First-principles data

According to r2SCAN+rVV10, bilayer Zr2PTe2 (remark: this method failed a lab check: work of separation) has a W_sep of 0.364 J/m^2. According to r2SCAN+rVV10 with HSE06 band edges, cubic LuMg(100) on a tetragonal Ga2AsP(001) [zincblende (100)] substrate (remark: this method failed a lab check: a barrier's change between two metals on one substrate) has an n-type barrier height of 0.84 eV and a p-type barrier height of 0.92 eV. At the r2SCAN+rVV10 level, β-YSF(0001) deposited on trigonal SrMg2Bi2(0001) shows an ideal work of separation of 0.86 J/m^2, a shortest film–substrate distance of 1.93 Å and an interfacial dipole of 0.46 eV. According to r2SCAN+rVV10, Os(0001) on YOF(0001) has an interface distance d_int of 2.29 Å. According to DFT-r2SCAN, a Ti5Si3 contact on Si(111), with interfacial Sc has an interface energy per unit area of 0.60 J/m^2. At the r2SCAN+rVV10 with HSE06 band edges level, I-42d ZnSnAs2(100) on F-43m GaAs(100), fit 2 (remark: not checked against measurements) shows a valence band step from GaAs to ZnSnAs2 of 0.08 eV and a conduction band step from GaAs to ZnSnAs2 of -0.58 eV. According to r2SCAN+rVV10, hexagonal NdGa2(10-11) deposited on orthorhombic Sr2PdO3(001) has a shortest film–substrate distance of 2.33 Å and an interfacial dipole of 1.60 eV. At the r2SCAN+rVV10 with HSE06 band edges level, hexagonal YCu5(0001) on a tetragonal FeGa3(111) substrate (remark: this method failed a lab check: a barrier's change between two metals on one substrate) shows an n-type barrier height of 0.33 eV and a p-type barrier height of 0.59 eV. According to r2SCAN+rVV10 with HSE06 band edges, the rhombohedral Ga2O3(0001)/orthorhombic ScAlO3(110) interface has a valence band step from ScAlO3 to Ga2O3 of 0.26 eV and a conduction band step from ScAlO3 to Ga2O3 of -1.65 eV. According to r2SCAN+rVV10 with HSE06 band edges, Pt(001) on baddeleyite-type HfO2(001) has an n-type barrier height of 2.42 eV. Experimentally, Pt on HfO2 has a Schottky barrier for electrons of 3.3 eV (film, from band gap minus valence band offset, XPS). According to r2SCAN+rVV10, a bilayer with HfS2 on top of BiTeI has an interlayer binding energy of 11.78 meV Å⁻², a vertical distance between the layers of 3.507 Å and an interfacial dipole of 0.056 eV. At the r2SCAN+rVV10 with HSE06 band edges level, the cubic GaP(110)/anti-Ruddlesden-Popper Ca4P2O(001) interface shows a valence band step from Ca4P2O to GaP of 0.20 eV and a conduction band step from Ca4P2O to GaP of 0.37 eV. At the r2SCAN+rVV10 level, SiC(110) [F-43m] deposited on rhombohedral ZnSnF6(01-12) shows an ideal work of separation of 1.90 J/m^2, a shortest film–substrate distance of 1.64 Å and an interfacial dipole of -0.15 eV. At the r2SCAN+rVV10 level, Rh(001) on Pd-terminated PdCoO2(0001) shows an ideal work of separation of 4.72 J/m^2, a W_ad (capped at 2γ_metal) of 4.72 J/m^2, an equilibrium wetting angle θ_eq of 58 degrees and an interface distance d_int of 2.13 Å. At the HSE06+SOC level, the interface of AlxGa1−xP (x = 0.125) with AlP on a (001) AlP substrate shows a conduction band step from Al0.125Ga0.875P to AlP of -0.485 eV, a valence band step from AlP to Al0.125Ga0.875P of 0.554 eV, a calculated energy gap of Al0.125Ga0.875P of 2.181 eV and a calculated energy gap of AlP of 2.250 eV. At the r2SCAN+rVV10 level, orthorhombic PtGe(101) deposited on hexagonal Ta2GaC(0001) shows an ideal work of separation of 4.31 J/m^2, a shortest film–substrate distance of 2.57 Å and a contact potential difference Φ(PtGe) − Φ(Ta2GaC) of -0.08 eV. At the r2SCAN+rVV10 with HSE06 band edges level, hexagonal Zr(10-10) on a trigonal Li2ZrF6(10-11) substrate (remark: this method failed a lab check: a barrier's change between two metals on one substrate) shows an n-type barrier height of 0.87 eV and a p-type barrier height of 8.11 eV. At the r2SCAN+rVV10 level, cubic YIr2(110) deposited on β-Ba2TiO4(10-1) shows a shortest film–substrate distance of 2.09 Å and an interfacial dipole of 2.05 eV. According to r2SCAN+rVV10, Pm-3m SrTl(110) on P-43m Cu3TaSe4(110) (remark: this method failed a lab check: work of separation) has an ideal work of separation of 1.05 J/m^2. At the HSE06 with r2SCAN's spin-orbit shift level, a bilayer with MoSTe on top of MoSSe shows a calculated energy gap of MoSSe of 1.938 eV and a calculated energy gap of MoSTe of 1.490 eV. According to r2SCAN+rVV10, C15 NdMg2(100) deposited on tetragonal AlInAs2(100) [zincblende (110)] (remark: this method failed a lab check: work of separation) has an ideal work of separation of 2.19 J/m^2. At the r2SCAN with hybrid band edges level, a-Hf0.7Ta0.3O2.15 in contact with ML MoSe2 (remark: a learned potential made the glass; this method failed its lab check) shows a conduction-edge offset (Hf0.7Ta0.3O2.15 minus MoSe2) of 1.272 eV and a valence-edge offset (barrier for holes from MoSe2 into Hf0.7Ta0.3O2.15) of 2.693 eV. At the r2SCAN+rVV10 level, the Cd(0001)/ML InSe junction shows an ideal work of separation (unrelaxed) of 0.379 J/m^2, a vertical distance between the monolayer and the surface of 3.263 Å, a WF of the contact of 3.891 eV and a ΔE_vac on adding the sheet of 0.269 eV. At the r2SCAN+rVV10 with HSE06 band edges level, the cubic antiperovskite Ca3PN(110)/rhombohedral TlSbTe2(10-14) interface shows a valence band step from TlSbTe2 to Ca3PN of 0.48 eV.